Calculated properties

Compound	Space group	Case	Theory	Result
monoclinic Bi<sub>2</sub>In<sub>3</sub>Ag<sub>3</sub>	No. 6	-	r²SCAN	average volume per atom 25 Å³/atom
TaNbO5	Pm	-1.5% uniaxial strain along [100]	GGA-PBE	theoretical direct gap E<sub>g</sub>,dir 2.399 eV